Crystal & Symmetry & Case & Functional & Remark & Result \\
\hline
RbPb$_2$PBr$_2$ & P$\bar{6}$m2 & under biaxial strain of +2% in the (0001) plane, other dimensions fixed & PET-MAD-S 1.6 (machine-learned potential) & without LO-TO splitting & maximum zone-center phonon frequency (no LO-TO splitting) 212 cm-1 \\
Zr3Ge3N8 & C2 & +0.5% biaxial strain in the (100) plane & DFT-r2SCAN & - & hole effective mass (harmonic mean over directions) 1.049 m_e; strain-induced change in total energy 0.298 meV per atom; half-trace of the in-plane stress tensor (compression negative) 0.855 GPa \\